DFT results

Formula & Case & Theory & Remark & Result \\
\hline
(CH3)2NNH2* dissociation into N(CH3)2* and NH2* on Ru(0001) with 5.9 preadsorbed CH3 per nm² & slab cell with a surface area of 1.02 nm² & rev-vdW-DF2 & this method missed its lab check on clean surfaces' barriers & barrier height from the adsorbed reactant to the transition state 0.47 eV; transition-state energy relative to that on the clean surface, both referenced to the gas phase 1.01 eV \\
reaction AlH(Me-amd)* → AlH* + Me-amd* on Al/Cu-terminated η2-CuAl(001) (axes b < c < a) & Me-amd: N,N'-dimethylacetamidinate & optB88-vdW//rev-vdW-DF2 & the same calculation in rev-vdW-DF2 missed its lab check & barrier height from the adsorbed reactant to the transition state 0.84 eV \\
the reaction Ir(CH2CHCH2)(CO)3* → Ir(CH2CHCH)(CO)3* + H* on Ir(100) & - & r2SCAN+rVV10//rev-vdW-DF2 & the same calculation in rev-vdW-DF2 missed its lab check; it probably has a faster way to split & barrier height from the adsorbed reactant to the transition state 0.44 eV; TS energy vs. gas-phase reactant -5.34 eV \\
breakdown of CHCCHCCHC already adsorbed on rhodium (100) into CHCCHCCH* and adsorbed C & - & optB88-vdW//rev-vdW-DF2 & the same calculation in rev-vdW-DF2 missed its lab check; the barrier may be too low, as DFT didn't follow the whole path & barrier height from the adsorbed reactant to the transition state 1.03 eV \\